* YThSi2 [Cmcm, no. 63]: r²SCAN E_f -0.8 eV atom⁻¹
* Li3Ba4CuP4 [P6_3/mmc, no. 194]: r2SCAN+rVV10 E_f -1.0 eV atom⁻¹
* Rb6Cr2Se7 [C2, no. 5]: r2SCAN+rVV10 E_f -1.0 eV atom⁻¹
* Zn2Ge3O8 [P4_332, no. 212]: HSE06 calculated minimum vertical gap between the valence and conduction bands 4.64 eV, density ρ 5.68 g/cc, formation energy with respect to competing phases 7 meV/atom; vs experiment: density = 5.72 g/cm³ (ordered spinel, X-ray density)
* Ca3TeSeS [P63mc], (10-10) surface: r2SCAN+rVV10 surface energy γ 0.7 J/m²
* Ba7Ir2O13 [P-1, no. 2]: r²SCAN max. atomic moment 1.15 μ_B, magnetic polarization J 0.00 T, FM stabilisation energy against the most favourable competing order -23.9 meV per magnetic atom
* Mg9Zn2As4Te5 [I-4m2, no. 119]: G0W0 from r2SCAN (with r2SCAN's spin-orbit coupling added) calculated min. direct gap (G0W0, incl. SOC) 1.85 eV, calculated ΔE_g (direct minus fundamental, SOC-corrected G0W0) 0.00 eV
* Ti3Ta2V4C6 [C2/m, no. 12]: r²SCAN K_0 241 GPa